Calculated properties

crystal	case	functional	remark	result
α-cristobalite SiO2(101) with single silanols (one OH per surface Si) at 4.9 per nm²	reaction O-Sn(NMe2)3* + OH → O-Sn(NMe2)2(OH)* + NMe2 (ligand's substitution by a radical; following O-H* + Sn(NMe2)4 → O-Sn(NMe2)3* + HNMe2; the grafted Sn is bonded to one O of the surface), 1.63 nm² cell	transition-state theory on RPBE//r2SCAN+rVV10	not checked against measurements; an electron probably moves on adsorption; the products lie above the transition state; the saddle may be that of another motion; the surface has already gained unpaired spins	log k (base 10, s⁻¹) referenced to the adsorbed state, T = 100 °C 11.2; log k (base 10, s⁻¹) referenced to the adsorbed state, T = 200 °C 11.5; log k (base 10, s⁻¹) referenced to the adsorbed state, T = 300 °C 11.7; log k (base 10, s⁻¹) referenced to the adsorbed state, T = 400 °C 11.8
Cl-terminated Si(001)-2×1 (except at the reaction site)	reaction AsH2C(CH3)3(g) → AsHC(CH3)3* + H* (dissociative adsorption) at the two atoms of one dimer (bare Si and bare Si), 2.36 nm² cell	transition-state theory on rev-vdW-DF2//r2SCAN+rVV10	r2SCAN+rVV10 missed its lab check on barriers	decadic logarithm of the unimolecular rate constant (s⁻¹) for reaction of the adsorbed complex at 400 °C 8.5; decadic logarithm of the unimolecular rate constant (s⁻¹) for reaction of the adsorbed complex at 600 °C 9.5; decadic logarithm of the unimolecular rate constant (s⁻¹) for reaction of the adsorbed complex at 800 °C 10.2; decadic logarithm of the unimolecular rate constant (s⁻¹) for reaction of the adsorbed complex at 1000 °C 10.6